crystal	symmetry	case	method	remark	result
clean NiSi(010) surface (indexed in Pnma with b as the shortest axis)	-	surface Si atom (bonded to 4 Ni and Si, and to N and Si of the adsorbate; 0.1 Å above the adsorbate-free surface's top heavy atom) beside intact adsorbed SiH3(NiPr2), coverage 0.89 × 10¹⁴ cm⁻²	RPBE ΔSCF on r2SCAN+rVV10 geometries	its lab check passed, but had no case like this; the thin slab distorts; the surface is metastable, as it has a lower form	Si 2p3/2 BE (vs. EF, one-point calibration to experiment) 100.18 eV; XPS chemical shift of Si 2p3/2 from the substrate component 0.50 eV
gaseous Cu(hfac)2(NCMe)	-	NCMe: acetonitrile, hfac: hexafluoroacetylacetonato	ωB97M-V//PBE0-D3(BJ)	-	spin multiplicity 2S+1 of the electronic ground state 2
Hacac adsorbed on Si-terminated PtSi(011) (axes b < a < c)	-	Hacac: acetylacetone (enol)	RPBE//rev-vdW-DF2	the same calculation in rev-vdW-DF2 missed its lab check	binding energy to the surface (negative if bound) -0.76 eV; energy of formation from CH₄(g), H₂O(g) and H₂(g) 5.35 eV
aqueous cleavage of the B-N bond of B(OH)2-NHBH2 (a cluster model of boron nitride) by OH⁻	-	3 added explicit waters, c(etchant) = 1 mol/L, along the associative path	ωB97M-V/C-PCM//B3LYP-D4	this method missed its lab check	ΔG‡ at 25 °C (maximum rise in G from the reactants or any prior minimum) 90.1 kJ mol⁻¹; log10 of the Eyring rate constant per bond (s⁻¹) at 25 °C and 1 M etchant -3.0
(2×1) phase of Cl-covered Si(001)	-	band of the Ge-Si stretch of Si bonded to three Cl and Ge (mixed with the skeletal bend at Si bonded to three Cl and Ge; symmetric Si-Cl stretch of Cl bonded to Si; one mode per cell) at the reacting site after the step SiCl2(g) + Cl* → SiCl3* (at a surface Ge atom next to Ge), supercell cross-section 2.4 nm²	r2SCAN+rVV10	not checked against measurements; this method's intensities are noisy on Si and Ge, and weak ones by twofold or more; the product may have lower forms	absolute IR intensity A per cell (E-field perpendicular to the surface) 0.6 km/mol
the reaction Rh(cyclo[CCH2CH2CHCHCH2CH2CH])(acac)* → Rh(acac)* + cyclo[CCH2CH2CHCHCH2CH2CH]* on Rh(211)	-	acac: acetylacetonate	optB88-vdW//rev-vdW-DF2	the same calculation in rev-vdW-DF2 missed its lab check; the barrier may be far too high, as the path may not begin at the reactant's lowest pose; DFT didn't follow the whole path	activation energy from the adsorbed reactant 0.62 eV
Ir (iridium)	Fm3̄m, #225	one helium atom captured by a single vacancy, He adjacent to 12 Ir	r2SCAN	not checked against measurements	Eb of interstitial He to the vacancy (no ZPE, Eb > 0 for attraction) 5.09 eV; interstitial He–vacancy binding energy including zero-point energy (positive = attractive) 5.10 eV
silicon-rich hydrogenated amorphous silicon nitride (SiN:H) with 13% H (modelled as Si52N56H16)	-	reaction Si-Si + HF → Si-F + H-Si of one molecule with one Si-Si bond, at one 2.56 Å bond picked for a low transition state, with the attacked Si bonded to 1 H, 2 N and 1 Si, and the leaving Si to 1 N and 3 Si at angles of 89°, 118° and 126° to the bond	transition-state theory on r2SCAN+rVV10	not checked against measurements; the glass is a bond-switching model; other bonds change too; the highest of 4 saddles; a higher saddle may lie on the way; no tunnelling or back reaction	log10 prefactor (s⁻¹, incl. ZPE term, 25 °C) 14.1; log₁₀ k (k in s⁻¹, from the reactant complex, 400 °C) 5.9; log10(r/s⁻¹) for the per-bond rate r at 400 °C and an equilibrium gas pressure of 1 bar 4.4; log10 prefactor (s⁻¹, incl. ZPE term, 400 °C) 13.0; log₁₀ k (k in s⁻¹, from the reactant complex, 900 °C) 8.7; log10(r/s⁻¹) for the per-bond rate r at 900 °C and an equilibrium gas pressure of 1 bar 5.1
LaF₃(0001) surface	-	reaction La* + F* + CH4(g) → La(CH3)* + HF(g) at a top La atom (originally bonded to 9 F), 1.33 nm^2 surface supercell	HSE06-D3(BJ)//r2SCAN+rVV10	not checked against measurements	reaction energy of the ligand uptake step 2.88 eV
gas-phase atomization of TaH to Ta + H	-	-	PBE0-D3(BJ)//ωB97X-D3(BJ)	not checked against measurements; a ground state's spin is unsure; an atom's spin-orbit lowering may be too small	BDE at 0 K 2.32 eV
Al₀.₈₃Sc₀.₁₇N (wurtzite), Y content 16.7% of cation sites	-	zero stress, single Al₃₂Sc₈Y₈N₄₈ SQS, homogeneous polarization switching via the nonpolar h-BN-like phase	r2SCAN	not checked against measurements	switching barrier Eb 158.6 meV per formula unit; energy difference between the reversed and initial states at fixed dopant positions -11.1 meV per formula unit
gaseous MoCpMe(CO)3	-	name: tricarbonyl(cyclopentadienyl)(methyl)molybdenum	ωB97X-D3(BJ)	-	stockholder (Hirshfeld) charge on Mo 0.35 e; cyclopentadienyl Hirshfeld charge q(Cp) 0.01 e; total Hirshfeld charge of the methyl group -0.15 e; net Hirshfeld charge of each carbonyl (CO) ligand -0.07 e
a-In–Ga–Zn–O with cation ratio In:Ga:Zn = 10:1:1	-	O atom (bonded to 3 In; 3.19 Å from the defect) at an O vacancy holding one H (charge -1; as H on metal; the missing O was bonded to 3 In and 1 Zn; nearest metals In at 1.7 Å, In at 2.0 Å, In at 2.3 Å, In at 3.5 Å and In at 3.9 Å)	HSE06 on r2SCAN geometries	such values missed their lab check; a learned potential made the glass; it may ionize in a larger cell; metals trap two of the electrons, and in HSE06 such forms are almost never as stable as charge +1	oxygen-17 quadrupolar coupling C_Q -3.47 MHz
the reaction MoF6* + SiH3* → MoF5* + SiH3F* on Mo(111)	-	-	rev-vdW-DF2	this method puts whole depositions too far uphill	reaction energy E_rxn, non-interacting separate adsorbates -0.87 eV
a-In–Ga–Zn–O with cation ratio In:Ga:Zn = 2:3:1	-	O atom (bonded to 1 In and 2 Ga; to 3 Ga without the defect; 2.52 Å from the defect) at interstitial H (charge -1; as H on metal; nearest metals Ga at 1.5 Å, Ga at 1.9 Å, Ga at 3.1 Å, Ga at 3.6 Å and In at 3.8 Å)	HSE06 on r2SCAN geometries	such values missed their lab check; a learned potential made the glass; usually not the lowest form at this charge; includes a lasting rearrangement of the glass	oxygen-17 quadrupolar coupling C_Q 2.66 MHz
V_N defect in the interface region of a-Al₂O₃ on a-Si₃N₄	-	site in the amorphous Si₃N₄ film, 0.2 Å off interface 2, bonds to 2 aluminum and 2 silicon	HISS	one site in one model; the defect moves or rebonds away from this site; includes a wider rearrangement of the stack; not converged with the cell's size; the same calculation in HSE06 missed its lab check	thermodynamic charge-state transition energy (+3/0) measured from the valence band top of amorphous Si₃N₄ 2.34 eV